| crystal | symmetry | functional | log moment slope with log volume | hydrostatic bulk modulus [GPa] |
|---|---|---|---|---|
| Fe4Ir2AlSi | P-4m2 | r²SCAN | 0.86 | 210 |
| MnGeAsO | P4/nmm, tetragonal | r²SCAN+rVV10 | 0.32 | 32.4 |
| MnRh3As4 | Pm, monoclinic | r²SCAN | 2.09 | 117 |
| Y4Sn2N | I4/mmm, tetragonal | r²SCAN | 0.14 | 78.2 |